Task: estimate the AM05 result for a neutral Ir vacancy (5-fold site) in Zr2Ir3PtSi4 (P-4m2) (40-atom simulation cell, with respect to the elemental phases) (remark: doubtful: it includes the strain energy of another functional's geometry).
Answer: formation enthalpy 2.6 eV

Task: estimate the DFT-LDA result for a nanosheet of TaMoS4 (Pc) (2L).
Answer: mean density of states in a window of roughly ±0.2 eV centred on EF 0.459 states/eV per atom